GAM gives AlCoMnTa (F-43m, No. 216) an E_form of -0.2 eV/atom.
r2SCAN predicts that AuInSb (I4mm) has an E_form of 0.1 eV/atom.
PET-OMAD-S (machine-learned potential) predicts that GaAl8Si (P1, No. 1) (remark: doubtful) has an E_form of 0.0 eV/atom.
PET-OMat-S (machine-learned potential) predicts that Sn2Cu4LuLa3 (Amm2, No. 38) has an E_form of -0.4 eV/atom.
mBEEF gives AgPbSeBr (P4/nmm) (remark: doubtful: it includes the strain energy of another functional's geometry) an E_form of -0.2 eV/atom.
LDA gives PtLi2Br6 (Fm-3m, No. 225) an E_form of -1.0 eV/atom.
r2SCAN+rVV10 gives VW3Se5Te3 (P3m1) an E_form of -0.3 eV/atom.
PBEsol gives V3BC3 (Imm2, No. 44) an E_form of -0.1 eV/atom.